Simulation summary

Rb3Cu2ZnF9 (Cmcm, no. 63)
functional: r2SCAN
formation energy: -2.51 eV per atom

ScTi2B6 (P6/mmm), spin-orbit: if heavy
functional: phonons alone in r2SCAN, at 300 K
phonon-limited resistivity at 300 K in r2SCAN, with any correction for spin-orbit coupling: 7.88 μΩ cm
mean free path of electrons at 300 K in r2SCAN, with any correction for spin-orbit coupling: 23.0 nm

lithium aluminum telluride(110) surface (I-42d, no. 122)
functional: r2SCAN+rVV10
ionization potential: 5.96 eV

LuCu2O4 (C2/c, no. 15), temperature: 300
functional: HSE06
remark: without scattering by spins
lattice thermal conductivity in its best direction at 300 K by the Boltzmann equation in HSE06: 13.86 W/(m K)
mean lattice thermal conductivity with one isotope of each element at 300 K by the Boltzmann equation in HSE06: 12.35 W/(m K)
lattice thermal conductivity along a at 300 K by the Boltzmann equation in HSE06: 11.25 W/(m K)
lattice thermal conductivity along b at 300 K by the Boltzmann equation in HSE06: 11.93 W/(m K)
lattice thermal conductivity along c at 300 K by the Boltzmann equation in HSE06: 13.57 W/(m K)

nickel germanate (Fd-3m, no. 227)
functional: r2SCAN+U
volume: 10.0 Å³ per atom

LiGe2Br5(001) surface (Cm, no. 8)
functional: r2SCAN+rVV10
surface energy: 0.16 J/m²

aluminium arsenate (I41md, no. 109)
functional: r2SCAN
energy above competing phases: 22 meV/atom

MoO2F (P4/mmm, no. 123)
functional: r2SCAN+U
shear modulus: 87 GPa
Young's modulus: 225 GPa

TiVO4 (Aem2, no. 39)
functional: HSE06, on the structure from r2SCAN
electronic permittivity: 5.00

tristrontium tungstate (P21/c, no. 14), temperature: 300
functional: r2SCAN
lattice thermal conductivity along c at 300 K by the Boltzmann equation in r2SCAN: 1.92 W/(m K)

TiSi15C16 (P3m1, no. 156)
functional: HSE06
net magnetic moment: 0.00 μB per atom

Y4AlS3 (Pm-3m, no. 221)
functional: r2SCAN
density: 4.39 g/cm³
energy above competing phases: 46 meV/atom
states at Fermi level: 0.25 per eV per atom

SrBiScHfO6 (Pc, no. 7)
functional: r2SCAN
density: 7.52 g/cm³
energy above competing phases: 34 meV/atom
cohesive energy: 6.23 eV/atom

CsGeBi (C2221, no. 20)
functional: r2SCANh
net magnetic moment: 0.00 μB per atom

TiGe2O6 (P-31m, no. 162)
functional: r2SCAN
volume: 9.6 Å³ per atom

PbCu2O2 (C2/c), temperature: 300
functional: r2SCAN+U
lattice thermal conductivity along c at 300 K by the Boltzmann equation in r2SCAN+U: 3.20 W/(m K)